DFT results

Compound; Case; Method; Remark; Result
amorphous 1:2:1 indium-gallium-zinc oxide; 99 O atoms, defect-free, quenched sample 8; r2SCAN; "not checked against measurements; a learned potential made the glass"; "initial-state ΔBE(O 1s), avg. of the 5 atoms bonded to 3 In + 1 Ga vs. avg. of all O 0.06 eV; initial-state ΔBE(O 1s), avg. of the 14 atoms bonded to 1 In + 2 Ga vs. avg. of all O 0.03 eV; average initial-state O 1s binding energy shift of the 11 atoms coordinated by 1 In, 2 Ga and 1 Zn relative to the overall O average 0.13 eV; average initial-state O 1s binding energy shift of the 8 atoms coordinated by 1 In, 1 Ga and 1 Zn relative to the overall O average -0.21 eV; average initial-state O 1s binding energy shift of the 4 atoms coordinated by 1 In, 1 Ga and 2 Zn relative to the overall O average 0.04 eV"
amorphous Ga-Zn oxide (Ga:Zn = 1:1); 90 O atoms, defect-free, quenched sample 5; r2SCAN; "not checked against measurements; a learned potential made the glass"; "initial-state ΔBE(O 1s), avg. of the 35 atoms bonded to 2 Ga + 1 Zn vs. avg. of all O -0.03 eV; initial-state ΔBE(O 1s), avg. of the 9 atoms bonded to 2 Ga + 2 Zn vs. avg. of all O 0.31 eV; mean initial-state ΔEB(O 1s) for the 6 sites with O–Ga coordination number 3 (zero at the mean of all O sites) 0.46 eV; initial-state ΔBE(O 1s), avg. of the 21 atoms bonded to 1 Ga + 2 Zn vs. avg. of all O -0.29 eV; initial-state ΔBE(O 1s), avg. of the 15 atoms bonded to 1 Ga + 3 Zn vs. avg. of all O 0.06 eV"
amorphous Ga-Zn oxide (Ga:Zn = 5:1); "14 non-hydroxyl O atoms (those within 4 Å of the defect) at interstitial H (charge -1; as a hydroxyl; nearest metals Ga at 2.3 Å, Ga at 2.5 Å, Ga at 2.6 Å, Zn at 2.7 Å and Ga at 2.9 Å)"; r2SCAN; "not checked against measurements; a learned potential made the glass; metals trap two of the electrons; without the cell's charged background, about 0.2 eV higher per unit of positive charge"; initial-state ⟨EB(defect) − EB(no defect)⟩ for the O 1s level of the same atoms -0.10 eV
non-crystalline In-Ga oxide of metal composition In:Ga = 3:1; "11 O atoms (those within 4 Å of the defect) at interstitial H (charge -1; as H on metal; nearest metals In at 1.8 Å, In at 2.0 Å, Ga at 2.9 Å, In at 3.1 Å and In at 3.3 Å)"; r2SCAN; "not checked against measurements; a learned potential made the glass; usually not the lowest form at this charge; without the cell's charged background, about 0.2 eV higher per unit of positive charge"; initial-state ⟨EB(defect) − EB(no defect)⟩ for the O 1s level of the same atoms -0.14 eV
non-crystalline In-Zn oxide of metal composition In:Zn = 1:2; "13 O atoms (those within 4 Å of the defect) at an O vacancy (charge 0; the missing O was bonded to 5 Zn; nearest metals Zn at 1.7 Å, Zn at 1.8 Å, Zn at 2.0 Å, Zn at 2.1 Å and Zn at 2.5 Å)"; r2SCAN; "not checked against measurements; a learned potential made the glass; it may ionize in a larger cell"; initial-state ⟨EB(defect) − EB(no defect)⟩ for the O 1s level of the same atoms -0.05 eV
non-crystalline In-Ga oxide of metal composition In:Ga = 2:1; "13 O atoms (those within 4 Å of the defect) at interstitial H (charge -1; as H on metal; nearest metals In at 1.8 Å, In at 1.8 Å, Ga at 3.0 Å, Ga at 3.1 Å and In at 3.3 Å)"; r2SCAN; "not checked against measurements; a learned potential made the glass; usually not the lowest form at this charge; without the cell's charged background, about 0.2 eV higher per unit of positive charge"; initial-state ⟨EB(defect) − EB(no defect)⟩ for the O 1s level of the same atoms -0.07 eV
amorphous 1:4:1 indium-gallium-zinc oxide; "15 O atoms (those within 4 Å of the defect) at an O vacancy holding one H (charge +1; as H on metal; the missing O was bonded to 2 Ga and 1 Zn; nearest metals Ga at 1.7 Å, Ga at 2.2 Å, Zn at 2.7 Å, Ga at 2.9 Å and Ga at 3.5 Å)"; r2SCAN; "not checked against measurements; a learned potential made the glass; without the cell's charged background, about 0.2 eV higher per unit of positive charge"; initial-state ⟨EB(defect) − EB(no defect)⟩ for the O 1s level of the same atoms 0.27 eV
amorphous Ga2O3; "12 O atoms (those within 4 Å of the defect) at an O vacancy (charge 0; the missing O was bonded to 3 Ga; nearest metals Ga at 1.5 Å, Ga at 1.6 Å, Ga at 2.1 Å, Ga at 3.2 Å and Ga at 3.4 Å)"; r2SCAN; "not checked against measurements; a learned potential made the glass"; initial-state ⟨EB(defect) − EB(no defect)⟩ for the O 1s level of the same atoms 0.09 eV
amorphous 1:1:2 indium-gallium-zinc oxide; "11 O atoms (those within 4 Å of the defect) at an O vacancy holding one H (charge -1; as H on metal; the missing O was bonded to 1 In, 1 Ga and 1 Zn; nearest metals Ga at 1.7 Å, In at 2.2 Å, Zn at 2.4 Å, Zn at 3.1 Å and Zn at 3.2 Å)"; r2SCAN; "not checked against measurements; a learned potential made the glass; it may ionize in a larger cell; metals trap two of the electrons, and in HSE06 such forms are almost never as stable as charge +1; without the cell's charged background, about 0.2 eV higher per unit of positive charge"; initial-state ⟨EB(defect) − EB(no defect)⟩ for the O 1s level of the same atoms -0.07 eV
reduced-density amorphous InGaZnO4 (ρ = 4.75 g cm⁻³); "9 O atoms (those within 4 Å of the defect) at an O vacancy (charge +2; the missing O was bonded to 1 In and 3 Zn; nearest metals Zn at 2.0 Å, Zn at 2.5 Å, In at 2.5 Å, Zn at 2.9 Å and Zn at 3.2 Å)"; r2SCAN; "not checked against measurements; a learned potential made the glass; without the cell's charged background, about 0.2 eV higher per unit of positive charge"; initial-state ⟨EB(defect) − EB(no defect)⟩ for the O 1s level of the same atoms 0.08 eV
non-crystalline Ga-Zn oxide of metal composition Ga:Zn = 2:1; "17 O atoms (those within 4 Å of the defect) at an O vacancy holding two H (charge 0; as two H on metals; the missing O was bonded to 2 Ga and 1 Zn; nearest metals Ga at 1.7 Å, Ga at 1.9 Å, Zn at 2.0 Å, Zn at 3.0 Å and Ga at 3.1 Å)"; r2SCAN; "not checked against measurements; a learned potential made the glass"; initial-state ⟨EB(defect) − EB(no defect)⟩ for the O 1s level of the same atoms -0.02 eV
amorphous 2:3:1 indium-gallium-zinc oxide; "12 non-hydroxyl O atoms (those within 4 Å of the defect) at interstitial H (charge -1; as a hydroxyl; nearest metals Ga at 2.5 Å, In at 2.6 Å, In at 2.7 Å, In at 3.0 Å and In at 3.2 Å)"; r2SCAN; "not checked against measurements; a learned potential made the glass; it may ionize in a larger cell; metals trap two of the electrons, and in HSE06 such forms are almost never as stable as charge +1; without the cell's charged background, about 0.2 eV higher per unit of positive charge"; initial-state ⟨EB(defect) − EB(no defect)⟩ for the O 1s level of the same atoms -0.12 eV
amorphous In-Zn oxide (In:Zn = 2:1); "11 O atoms (those within 4 Å of the defect) at an O vacancy (charge 0; the missing O was bonded to 1 In and 3 Zn; nearest metals Zn at 1.9 Å, In at 2.2 Å, Zn at 2.3 Å, Zn at 2.3 Å and In at 3.3 Å)"; r2SCAN; "not checked against measurements; a learned potential made the glass; includes a lasting rearrangement of the glass"; initial-state ⟨EB(defect) − EB(no defect)⟩ for the O 1s level of the same atoms -0.02 eV
amorphous In-Ga-Zn oxide (In:Ga:Zn = 3:1:1); "12 O atoms (those within 4 Å of the defect) at an O vacancy (charge 0; the missing O was bonded to 2 In and 2 Zn; nearest metals Zn at 1.5 Å, In at 1.9 Å, In at 2.3 Å, Zn at 2.3 Å and Zn at 3.5 Å)"; r2SCAN; "not checked against measurements; a learned potential made the glass; it may ionize in a larger cell"; initial-state ⟨EB(defect) − EB(no defect)⟩ for the O 1s level of the same atoms 0.05 eV
amorphous In-Ga-Zn oxide (In:Ga:Zn = 1:3:2); "13 O atoms (those within 4 Å of the defect) at an O vacancy (charge +2; the missing O was bonded to 1 In, 2 Ga and 1 Zn; nearest metals In at 2.1 Å, Zn at 2.3 Å, Ga at 2.4 Å, Ga at 2.4 Å and In at 2.8 Å)"; r2SCAN; "not checked against measurements; a learned potential made the glass; without the cell's charged background, about 0.2 eV higher per unit of positive charge"; initial-state ⟨EB(defect) − EB(no defect)⟩ for the O 1s level of the same atoms 0.31 eV
amorphous 1:1:4 indium-gallium-zinc oxide; "11 non-hydroxyl O atoms (those within 4 Å of the defect) at interstitial H (charge +1; as a hydroxyl; nearest metals Zn at 2.4 Å, Ga at 2.4 Å, Zn at 2.6 Å, In at 2.7 Å and Ga at 3.3 Å)"; r2SCAN; "not checked against measurements; a learned potential made the glass; includes a lasting rearrangement of the glass; without the cell's charged background, about 0.2 eV higher per unit of positive charge"; initial-state ⟨EB(defect) − EB(no defect)⟩ for the O 1s level of the same atoms 0.01 eV